Simulation summary

Y5Se4S (R-3m, rhombohedral), spin-orbit: if heavy by DFT-r2SCAN => r2SCAN square-wire resistivity ρ (w = 8 nm, T = 300 K, any SOC correction included) 60.6 micro-ohm cm
Sc2Nb3Si3 (Cmcm, orthorhombic), spin-orbit: if heavy by DFT-r2SCAN => r2SCAN square-wire resistivity ρ (w = 8 nm, T = 300 K, any SOC correction included) 71.0 micro-ohm cm